{"formula": "Li2GaVO4", "sg": "I-4", "xc": "MACE-MPA-0 (machine-learned potential)", "V/N [A^3/atom]": 11.6}
{"formula": "ScClBr2", "sg": "C2/m", "xc": "PET-MAD-S 1.6+D3(BJ) (machine-learned potential)", "V/N [A^3/atom]": 29.5}
{"formula": "La2Ag3Cu", "sg": "Cm", "xc": "PBEsol", "V/N [A^3/atom]": 22.3}
{"formula": "Rb2MgGeTe4", "sg": "I-42m", "case": "+1.6% isotropic strain within the (100) plane", "xc": "MACE-MPA-0 (machine-learned potential)", "V/N [A^3/atom]": 38.6}
{"formula": "Ag2Cu", "sg": "P63/mmc", "xc": "EAM (force field)", "V/N [A^3/atom]": 15.7}
{"formula": "In3Al3Sb2As4", "sg": "P3m1", "xc": "MACE-MPA-0 (machine-learned potential)", "V/N [A^3/atom]": 28.6}
{"formula": "Ag2ZnIn", "sg": "Cmmm", "xc": "HSE06", "V/N [A^3/atom]": 18.4}
{"formula": "In3PAs2", "sg": "P63mc", "xc": "PBEsol", "V/N [A^3/atom]": 27.2}
{"formula": "Ag2Al2Se3Te", "sg": "C2", "case": "-1% isotropic strain within the (001) plane", "xc": "r²SCAN", "V/N [A^3/atom]": 25.8}
{"formula": "MgY2ScC", "sg": "P4/mmm", "xc": "r²SCAN+SOC", "V/N [A^3/atom]": 23.0}
{"formula": "Mg5Pd", "sg": "P-62m", "xc": "SCAN+rVV10", "V/N [A^3/atom]": 18.9}
{"formula": "Fe3Co4Ga", "sg": "P4/mmm", "xc": "HSE06", "V/N [A^3/atom]": 11.7}
{"formula": "C2H3AgClN", "sg": "P21/m", "case": "under 1.5 GPa", "xc": "HSE06+D3(BJ)", "V/N [A^3/atom]": 12.4}
{"formula": "MgPb3S4", "sg": "C2/m", "xc": "LDA", "V/N [A^3/atom]": 22.8}
{"formula": "Sc4PdHg", "sg": "P4/mmm", "xc": "PBEsol", "V/N [A^3/atom]": 20.9}
{"formula": "BaCaAg4Si4", "sg": "Cmmm", "xc": "PBEsol", "V/N [A^3/atom]": 19.8}